Calculated properties

vitreous SnO2, one Ne atom, at one cell's bottleneck, in a ring of 4 Sn and 4 O atoms, centred 1.66 Å from the nearest atom of the undisturbed glass, closest contact Ne to O 2.08 Å, at the transition state; r2SCAN+rVV10 (remark: a learned potential made the glass; bonds of the glass change); Ne Bader charge: -0.07 e; max. glass-atom displacement: 1.05 Å; glass deformation energy E_def: 0.93 eV; host distortion energy retained after the gas is removed: 0.04 eV
SiO2 (nitrided) on SiC (4H polytype, polar planes), O atom (bonded to 2 Si at 1.58 to 1.69 Å with an angle of 145°; 2.2 Å from the defect's centre; 0.9 Å into the amorphous SiO2 from the interface at the C face (000-1) of 4H-SiC) at interstitial H (charge -1; 0.2 Å into the amorphous SiO2 from the interface at the C face (000-1) of 4H-SiC) in a stack; HSE06 ΔSCF (remark: atoms' shifts narrowly missed their lab check; one small model of the interface; atoms move off their sites); O 1s core-level shift (CLS) referenced to the same atom in the defect-free cell: -1.54 eV